Simulation summary

At the r2SCAN+rVV10 level, ClOF₈P in Pna2₁ shows a net moment of 0.00 μB per atom.